DFT results

With MS-B86bl, we obtain for C substituting for B in Sc2Rh5CuB2 (space group P4/mbm) (1 in 8) a N(E) within ~0.4 eV of EF of 0.474 states/eV per atom.

Calculations on a Bi dopant on a Sb site in V5TiSb2 (space group P-4m2, No. 115) (substitution level 1/8) with r2SCAN+D3(BJ)+SOC yield a N(E) within ~0.4 eV of EF of 0.992 states/eV per atom.